DFT results

formula & space group & case & method & result \\
\hline
(11$\bar{2}$0)-oriented trigonal ordered Ge$_{0.25}$Si$_{0.75}$ surface & P3m1 & 9.6 Å thick hydrogen-passivated film & DFT (LDA) & electron affinity 3.59 eV \\
(11$\bar{2}$0)-oriented rhombohedral Ga$_2$NAs surface & R3m & slab thickness = 7.1 Å & DFT (LDA) & ionization potential 5.01 eV \\